Mg-Ir-Cu compound MgIrCu$_2$ (P4/mmm, no. 123)
functional: PET-OMat-S (machine-learned potential)
enthalpy of formation: -0.13 eV atom⁻¹